Calculations on the sulfur–tantalum complex (S(O)–Ta(Hf)) in baddeleyite-type HfO₂ (charge -1, spin 1, on the O site with 3 Hf at a mean 2.08 Å, about C1 symmetry, nucleus: Ta with 6 O at 2.14 to 2.24 Å and 1 S at 2.33 Å, part of the defect and with the most spin) with HSE06 yield a site spin magnetisation (Voronoi-cell integration) of 1.249 electrons, a site-projected net spin of s character (PAW sphere) of 0.140 electrons, a PAW-sphere p spin population of the atom of 0.003 electrons, a N_d↑ − N_d↓ in the atom's PAW sphere of 1.183 electrons and a f-orbital spin population in the atom's PAW sphere of 0.001 electrons.

Calculations on the beryllium–titanium complex (Be(Si)–Ti(Si)) in 4H-SiC (4H polytype, charge 0, spin 1, on the hexagonal site of Si and the quasi-cubic site of Si, about Cs symmetry, nucleus: Si with 4 C at 1.87 to 1.90 Å, 1.87 Å from the atom with the most spin, mean of 2 alike) with PBEsol on HSE06 geometries yield a site spin magnetisation (Voronoi-cell integration) of 0.013 electrons.